crystal & system & functional & remark & result \\
\hline
amorphous InGaZnO4 of low density (5.53 g/cm³) & In atom (bonded to 4 O and 1 H; to 5 O without the defect; 2.00 Å from the defect) at an O vacancy holding two H (charge +2; as one H on metal and a hydroxyl; the missing O was bonded to 4 In; nearest metals In at 2.3 Å, In at 2.3 Å, In at 2.3 Å, In at 2.6 Å and Ga at 3.6 Å) & DFT (r2SCAN) & not checked against measurements; a learned potential made the glass; without the cell's charged background, about 0.2 eV higher per unit of positive charge; with the core hole its sign may differ & In 1s binding energy shift without final-state effects, relative to the In average in the defect-free film 0.48 eV; initial-state ΔBE(In 1s) vs. the same atom without the defect 0.46 eV \\
RuOF3* on Ru(0001) & - & rev-vdW-DF2 & - & ΔE_ZPE upon adsorption 0.03 eV; q_Bader(ads) -1.19 e; ΔΦ upon adsorption (1 adsorbate per 1.02 nm²) 0.67 eV; highest unscaled harmonic adsorbate frequency ω_max 637 cm-1 \\